First-principles data

* Ga₃Sb₂N (Cc): PBEsol crystallographic density Dx 6.099 g/cm³, nearest-neighbor distance averaged over all atoms 2.195 Å, lattice parameter a 6.771 Å, lattice constant b 11.88 Å, cell parameter along the c axis 6.613 Å, conventional-cell β 107.2 deg
* SnSi₅ (P3̄m1): PBEsol crystallographic density Dx 3.244 g/cm³, nearest-neighbor distance averaged over all atoms 2.391 Å, lattice parameter a 3.946 Å, cell parameter along the c axis 19.67 Å, Sn-site bond length averaged over the 4 nearest neighbours 2.530 Å
* VWO₅ (Amm2): PBEsol crystallographic density Dx 6.013 g/cm³, nearest-neighbor distance averaged over all atoms 1.867 Å, lattice parameter a 3.722 Å, lattice constant b 3.749 Å, cell parameter along the c axis 12.46 Å, V-site bond length averaged over the 6 nearest neighbours 1.934 Å
* Al2TeS (Fmmm): r2SCAN crystallographic density Dx 3.446 g/cm³, nearest-neighbor distance averaged over all atoms 2.566 Å, lattice parameter a 6.260 Å, lattice constant b 11.21 Å, cell parameter along the c axis 11.73 Å, mean first-shell distance at the Al site 3.097 Å
* Ni₂AgTe₄ (Fd3̄m): PBEsol crystallographic density Dx 7.453 g/cm³, nearest-neighbor distance averaged over all atoms 2.587 Å, lattice parameter a 10.95 Å, Ni-site bond length averaged over the 6 nearest neighbours 2.572 Å
* PtAu2NiSi4 (Pm): PBE crystallographic density Dx 9.537 g/cm³, nearest-neighbor distance averaged over all atoms 2.360 Å, lattice parameter a 5.249 Å, lattice constant b 3.736 Å, cell parameter along the c axis 6.749 Å, conventional-cell β 90.93 deg
* Pb₃ZrHf₂O₉ (Cmmm): r2SCAN crystallographic density Dx 9.437 g/cm³, nearest-neighbor distance averaged over all atoms 2.185 Å, lattice parameter a 5.863 Å, lattice constant b 17.64 Å, cell parameter along the c axis 4.130 Å, Hf-site bond length averaged over the 6 nearest neighbours 2.068 Å
* W₂Hf₂S₃Te₅ (Pm): rev-vdW-DF2 crystallographic density Dx 8.379 g/cm³, nearest-neighbor distance averaged over all atoms 2.652 Å, lattice parameter a 6.229 Å, lattice constant b 3.346 Å, cell parameter along the c axis 13.88 Å, conventional-cell β 92.02 deg
* KAgSnF6 (F-43m): PBE crystallographic density Dx 3.597 g/cm³, nearest-neighbor distance averaged over all atoms 2.183 Å, lattice parameter a 8.884 Å, Sn-site bond length averaged over the 6 nearest neighbours 2.009 Å
* MgZn₂S₃ (P3m1): PBEsol crystallographic density Dx 3.425 g/cm³, nearest-neighbor distance averaged over all atoms 2.338 Å, lattice parameter a 3.852 Å, cell parameter along the c axis 9.482 Å, S-site bond length averaged over the 4 nearest neighbours 2.363 Å
* Mo₆PtAl (Pm3̄), +0.8% (110) biaxial strain: PBEsol crystallographic density Dx 10.87 g/cm³, nearest-neighbor distance averaged over all atoms 2.518 Å, shortest Al–neighbor distance in the first coordination shell 2.743 Å, first-shell Al bond distance (max.) 2.772 Å, out-of-plane strain ε⊥ for the (110) orientation -0.667 %
* Ga₇P₄Sb₃ (Cm), Cm configuration, 57% heteroatomic pairs: PBE crystallographic density Dx 4.753 g/cm³, nearest-neighbor distance averaged over all atoms 2.447 Å, lattice parameter a 13.57 Å, lattice constant b 4.106 Å, cell parameter along the c axis 12.32 Å, conventional-cell β 95.70 deg